Simulation summary

Mn substituting for Sc at the Σ5 (310)[001] symmetric tilt grain boundary in L12 Al3Sc, 0.95 solute atoms per nm² by GGA-PBEsol (remark: not checked against measurements) -> segregation energy from the same sort of site in bulk Al3Sc (negative if bound) (most stable site) -0.41 eV